At the DFT-r2SCAN level, tetragonal Ni2RhPt (I4/mmm, no. 139) shows an occupation n_3d per Ni atom of 8.7, a Ni 3d-band center vs. EF (occupied states) of -2.15 eV, an occupation n_4d per Rh atom of 8.3, a Rh 4d-band center vs. EF (occupied states) of -2.81 eV, an occupation n_5d per Pt atom of 9.0 and a Pt 5d-band center vs. EF (occupied states) of -3.79 eV.
According to DFT-r2SCAN, monoclinic FrH5I2O6F4 (P2_1/c, no. 14) has an occupation n_1s per H atom of 0.4, a centre of gravity of the occupied H 1s states with respect to the top of the valence band of -7.27 eV, an occupation n_5p per I atom of 2.1, a centre of gravity of the occupied I 5p states with respect to the top of the valence band of -4.88 eV, an occupation n_2p per O atom of 4.9 and a centre of gravity of the occupied O 2p states with respect to the top of the valence band of -2.65 eV.